DFT results

* W<sub>4</sub>Ti<sub>3</sub>Si<sub>4</sub>N<sub>13</sub> (P-3m1, #164): r2SCAN shear modulus of elasticity 72 GPa, elastic modulus 180 GPa
* Mo<sub>6</sub>PbO<sub>12</sub> (R-3, #148), temperature: 300: r2SCAN phonon thermal conductivity along the c axis at 300 K from r2SCAN Boltzmann transport calculations 4.72 W m⁻¹ K⁻¹
* WO2 (Pmn21): HSE06 calculated smallest direct gap 1.51 eV, D<sub>calc</sub> 10.88 g/cm^3, formation energy with respect to competing phases 78 meV/atom [measured: WO2 (monoclinic, P21/c): density = 10.8 g/cm³ (298 K)]
* zinc-blende germanium carbide, no spin: r2SCAN formation energy 0.39 eV per atom
* Ir<sub>2</sub>Fe<sub>6</sub>ThBaSb<sub>24</sub> (R-3, #148): r2SCAN K<sub>0</sub> 98 GPa
* CsGe (C2/c, #15): G0W0 with spin-orbit coupling calculated E<sub>g</sub> 2.36 eV
* shandite SnInCo<sub>3</sub>S<sub>2</sub>: r2SCAN's bands fitted to HSE06's (with spin-orbit coupling) band gap used in the calculation (HSE06 with spin-orbit coupling) 0.62 eV
* Co<sub>2</sub>CaO<sub>4</sub> (P2<sub>1</sub>/m, #11), temperature: 300: HSE06 κ<sub>L</sub> along c at 300 K (HSE06, phonon BTE) 17.64 W m⁻¹ K⁻¹
* magnesium dimolybdate (C2/c, #15): r2SCAN+U calculated smallest direct gap 4.17 eV
* Zr<sub>3</sub>Mg<sub>2</sub>H<sub>10</sub> (R-3m, #166): PBEsol formation energy -0.49 eV per atom
* TiP-type HfAs(20-21): r2SCAN γ<sub>surf</sub> 1.30 J m-2
* β-cristobalite-type GeO2 (I-42d), carriers: electrons, per-atom: 0.1: r2SCAN r2SCAN superconducting transition temperature at a doping of 0.1 electrons per atom 8.0 K, superconducting critical temperature T<sub>c</sub> at an electron doping of 0.1 per atom (anisotropic theory, r2SCAN) 8.2 K, e-ph coupling parameter for 0.1 excess electrons per atom using the r²SCAN functional 0.75, α²F-weighted log-average phonon energy from r2SCAN with 0.1 excess electrons per atom 19.6 meV
* Ni<sub>3</sub>Pa<sub>2</sub>Pr (Cmcm, #63): r2SCAN (remark: 4f moments left out) magnetic moment per atom 0.00 μ_B/atom
* alpha-Zn3P2 (P42/nmc): r2SCAN D<sub>calc</sub> 4.69 g/cm^3, formation energy with respect to competing phases -72 meV/atom, E<sub>coh</sub> 2.51 eV per atom [measured: density = 4.55 g/cm³ (tetragonal D5_9 type)]
* Ti<sub>2</sub>DyLaO<sub>5</sub>S<sub>2</sub> (Cmmm, #65): HSE06 (remark: 4f levels left out) calculated E<sub>g</sub> 1.95 eV
* FePr<sub>2</sub>LiO<sub>6</sub>(011) (P2<sub>1</sub>/c, #14): r2SCAN (remark: 4f levels left out) valence band maximum below the vacuum level 4.89 eV